According to ωB97X-D3(BJ), gaseous AlMeCl (name: chloro(methyl)aluminium) has a zero-point energy of 0.996 eV, a lowest harmonic wavenumber of 71 cm-1 and a highest harmonic wavenumber of 3157 cm-1.

According to ωB97X-D3(BJ), gaseous CpH⁺ (doublet, cation of: cyclopentadiene) has a zero-point energy of 2.536 eV.

At the ωB97X-D3(BJ) level, gaseous MnF4⁺ (triplet, cation of: manganese tetrafluoride) shows a zero-point energy of 0.288 eV, a lowest harmonic wavenumber of 205 cm-1 and a highest harmonic wavenumber of 910 cm-1.

According to ωB97X-D3(BJ), gaseous SiF3I⁺ (doublet, cation of: trifluoroiodosilane) has a zero-point energy of 0.279 eV, a lowest harmonic wavenumber of 86 cm-1 and a highest harmonic wavenumber of 1096 cm-1.

According to ωB97X-D3(BJ), gaseous MoF5(SH)⁺ (doublet, rearranged, cation of: pentafluoro(sulfanyl)molybdenum) has a zero-point energy of 0.615 eV, a lowest harmonic wavenumber of 35 cm-1 and a highest harmonic wavenumber of 2674 cm-1.

At the ωB97X-D3(BJ) level, gaseous ZnMe(OiPr) (name: isopropoxo(methyl)zinc) shows a zero-point energy of 3.643 eV.

At the ωB97X-D3(BJ) level, gaseous GeMe3(OCH2CF3)⁺ (doublet, cation of: trimethyl(2,2,2-trifluoroethoxy)germane) shows a zero-point energy of 4.261 eV.

According to ωB97X-D3(BJ), gaseous AlH2(NH3) (name: amminedihydridoaluminium) has a zero-point energy of 1.396 eV, a lowest harmonic wavenumber of 134 cm-1 and a highest harmonic wavenumber of 3615 cm-1.

According to ωB97X-D3(BJ), gaseous Si(nPr)Cl3⁺ (doublet, cation of: trichloro(propyl)silane) has a zero-point energy of 2.662 eV.

At the ωB97X-D3(BJ) level, gaseous GeF4(OMe2)⁻ (doublet, in loosely held pieces, anion of: (dimethyl ether)tetrafluorogermanium) shows a zero-point energy of 2.417 eV.

At the ωB97X-D3(BJ) level, gaseous GeCl3(OSiH3) (name: trichloro(siloxy)germane) shows a zero-point energy of 0.944 eV.

According to ωB97X-D3(BJ), gaseous Nb(NtBu)(NEt2)3 (name: (tert-butylimido)tris(diethylamido)niobium (TBTDEN)) has a zero-point energy of 14.880 eV.